Simulation summary

TbZn(110) on a PtSn2(111) substrate by r²SCAN+rVV10 -> interface separation energy 2.05 J m-2, closest atomic contact across the interface 2.61 Å, Φ(TbZn) − Φ(PtSn2) -0.651 eV
BiGaO3(001) on an AlP(110) substrate by r²SCAN+rVV10 -> interface separation energy 1.53 J m-2, closest atomic contact across the interface 1.78 Å, interfacial dipole -0.563 eV
I4/m Ti5Te4(110) on I4/mmm CaO2(001) by r²SCAN+rVV10 (remark: this method failed a lab check: work of separation) -> interface separation energy 2.29 J m-2
Cr2AlC(0001) on an YGe(010) substrate, coincidence cell 3 by r²SCAN+rVV10 -> interface separation energy 3.65 J m-2, closest atomic contact across the interface 2.37 Å, Φ(Cr2AlC) − Φ(YGe) 0.323 eV
TiAlN2(001) [rock salt (100)] on a LiCoO2(10-14) substrate by r²SCAN+rVV10 (remark: this method failed a lab check: work of separation) -> interface separation energy 3.79 J m-2
SrO2(001) on a FeS2(100) substrate by r²SCAN+rVV10 -> interface separation energy 0.386 J m-2, closest atomic contact across the interface 2.80 Å, interfacial dipole -0.0791 eV
R-3 MgTiO3(0001) on R-3 MnTiO3(0001) by r²SCAN+rVV10 -> interface separation energy 2.39 J m-2, closest atomic contact across the interface 2.17 Å, interfacial dipole 0.115 eV
ScPt(110) on a BeSe(110) substrate by r²SCAN+rVV10 (remark: this method failed a lab check: work of separation) -> interface separation energy 0.915 J m-2